First-principles data

Compound	Case	Functional	Remark	Absolute IR intensity A per cell (E-field perpendicular to the surface) [km/mol]
low-cristobalite SiO<sub>2</sub>(101) (single-silanol coverage: 4.9 nm⁻²)	band of the O-H stretch of OH bonded to Hf and Si (one mode per cell) at the reacting site before the step O-Hf(OMe)3* + H2S → O-Hf(OMe)2(SH)* + MeOH (earlier: Hf(OMe)4 monomer binds at O-H and loses OMe as MeOH), 1.6 nm² per periodic cell	r2SCAN+rVV10	not checked against measurements	15